PET-OMAD-S (machine-learned potential) run on zinc-blende InP (F-43m), (110) surface, 6.2 Å film finished: E_surf = 0.73 J/m^2 [lab value: surface energy = 0.86 J/m² ((110) face, fracture surface energy)]
DFT-PBEsol run on (11-20)-oriented PtCoOSe surface (R3m, no. 160), 9.2 Å thick film finished: workfunction = 5.15 eV
DFT-PBEsol run on MnP-type platinum monogermanide (Pnma, no. 62), As dopant on a Ge site, 1 of 16 replaced finished: energy of substitution = 0.66 eV
rSCAN run on (110)-oriented fluorite-type Al2Cu surface (Fm-3m, no. 225), 10.1 Å thick film finished: density of states within about 0.2 eV of the Fermi energy = 0.320 states/eV per atom
HSE06@PBE run on WMo2S6 (Cm, no. 8) finished: calculated Eg (direct) = 1.466 eV
DFT-PBEsol run on Th3Ge2 (P4/mbm) finished: E_form = -0.73 eV/atom
RPBE run on (001)-oriented HfTi2N3 surface (Immm, no. 71), 18.5 Å thick film (remark: doubtful: it includes the strain energy of another functional's geometry) finished: E_surf = 2.52 J/m^2
DFT-r2SCAN run on SiGe5N8 (Pm), neutral N vacancy (site 3 of 8), 28-atom cell (remark: doubtful) finished: total magnetization of the cell = 0.500 μ_B, maximum atom-resolved spin moment = 0.089 μ_B
DFT-PBEsol run on (110)-oriented L10 MnGa surface (P4/mmm, no. 123), 11.3 Å thick film finished: mean nearest-neighbour distance = 2.586 Å, film thickness measured between the outermost atomic centers = 9.827 Å, minimum nearest-neighbour distance = 2.554 Å
DFT-PBEsol run on Ni6GaSi (P4/mmm, no. 123), Co dopant on a Ni site (next to 4 Ga and 8 Ni), 1 of 24 replaced (remark: doubtful) finished: density of states within about 0.4 eV of the Fermi energy = 0.765 states/eV per atom, spin polarization around the Fermi energy = -28.62 %
DFT (LDA) run on GeSc4Te7 (P-3m1, no. 164), neutral Sc vacancy (site 1 of 2), 36-site supercell finished: calculated electronic gap between occupied and empty levels = 0.000 eV
optB88-vdW run on LaIrIn5 (P4/mmm), neutral Ir-on-In antisite (11-fold site), 28-atom cell finished: density of states within about 0.4 eV of the Fermi energy = 0.429 states/eV per atom
DFT-PBEsol run on (001)-oriented B20 PtAl surface (P2_13, no. 198), 9.8 Å thick film finished: density of states within about 0.2 eV of the Fermi energy = 0.289 states/eV per atom
DFT-PBEsol run on LaYCl6 (P-6, no. 174) finished: unit cell dimension a = 7.360 Å, c-axis length = 4.157 Å
DFT-PBE run on Sb2Se2Te, two-dimensional structure finished: EA = 4.80 eV
AM05 run on 2H-WSSe (P6_3mc, no. 186), two-dimensional structure, thickness of 2 layers (remark: doubtful) finished: ionization energy = 5.62 eV